Computed values

r2SCAN run on NiRh (P-6m2) finished: theoretical band gap = 0.00 eV
r2SCAN run on Zn₂CuRh (P4/mmm, #123) finished: density ρ = 9.56 g cm⁻³, cohesive energy per atom = 3.37 eV atom⁻¹, density of states at the Fermi level = 0.286 per eV per atom
r2SCAN run on Hg₂Na₁₀O₇ (Fmm2, #42) finished: density ρ = 3.98 g cm⁻³, ΔE vs. competing phases = 99 meV/atom, cohesive energy per atom = 2.84 eV atom⁻¹
r2SCAN run on YCuGeH (P-6m2) finished: mean atomic volume = 14.3 Å³/atom
r2SCAN run on AuRbSe₃ (C2/c, #15) finished: density ρ = 5.52 g cm⁻³, ΔE vs. competing phases = 26 meV/atom, cohesive energy per atom = 2.90 eV atom⁻¹
PBE run on BiOs₂La₅ (I4/mcm, #140), NSP calculation finished: mean atomic volume = 29.7 Å³/atom
PBE run on RhMn₃B (P4mm, #99), NSP calculation finished: theoretical band gap = 0.00 eV
r2SCAN run on Tc₂OsSr₂NaO₉ (C2/m, #12) finished: mean atomic volume = 12.0 Å³/atom
r2SCAN run on AlCaSi (C2/m, #12) finished: density ρ = 2.23 g cm⁻³, ΔE vs. competing phases = 43 meV/atom, cohesive energy per atom = 3.85 eV atom⁻¹, density of states at the Fermi level = 0.03 per eV per atom
r²SCAN+rVV10 run on Hg5O3BrF (P-1) finished: ΔEf = -0.62 eV atom⁻¹
r²SCAN+rVV10 run on rubidium tin trichloride (Pnma, #62) finished: density ρ = 3.29 g cm⁻³, ΔE vs. competing phases = 33 meV/atom, cohesive energy per atom = 3.30 eV atom⁻¹
r2SCAN run on Al₂SiO₄F₂ (Fdd2, #43) finished: theoretical smallest valence-to-conduction band separation at the same k-point = 6.91 eV
HSE06 run on Hg2SO4 (P2/c) finished: theoretical band gap = 3.19 eV
PBE run on YRh5 (F-43m) finished: total magnetic moment per atom = 0.00 μ_B/atom
r2SCAN run on Hf2MnIr (R-3m) finished: largest local moment = 3.25 Bohr magnetons, Js = 0.46 T, absolute DOS spin polarization at EF = 7 %, energy gain of the FM state over the most stable alternative spin configuration = 3 meV per magnetic atom
HSEsol run on sulvanite NbCu₃Te₄ (P-43m, #215) finished: total magnetic moment per atom = 0.00 μ_B/atom
r2SCAN run on CdTbLi₆ (P4/nmm, #129) finished: density ρ = 2.95 g cm⁻³, ΔE vs. competing phases = 21 meV/atom, density of states at the Fermi level = 0.50 per eV per atom
PBE run on SnInKS₄ (P2₁/m, #11) finished: theoretical smallest valence-to-conduction band separation at the same k-point = 1.36 eV
PBE run on TiMnRh2 (Fm-3m) finished: total magnetic moment per atom = 1.20 μ_B/atom
r²SCAN+U+rVV10 run on lithium manganese(III) oxide (I4₁/amd, #141) finished: total magnetic moment per atom = 0.00 μ_B/atom
r2SCAN run on niobium iron antimonide (P6₃mc, #186) finished: density ρ = 8.66 g cm⁻³, ΔE vs. competing phases = 215 meV/atom, cohesive energy per atom = 4.59 eV atom⁻¹, density of states at the Fermi level = 0.00 per eV per atom
r²SCAN+rVV10 run on Cs2Rh3Nb3Te12 (P1) finished: ΔEf = -0.63 eV atom⁻¹
r2SCAN run on PdZrP (Pnma, #62) finished: density ρ = 7.95 g cm⁻³, ΔE vs. competing phases = 27 meV/atom, cohesive energy per atom = 5.55 eV atom⁻¹, density of states at the Fermi level = 0.45 per eV per atom
r2SCAN run on RhFeAs (Pnma, #62) finished: density ρ = 9.04 g cm⁻³, density of states at the Fermi level = 0.26 per eV per atom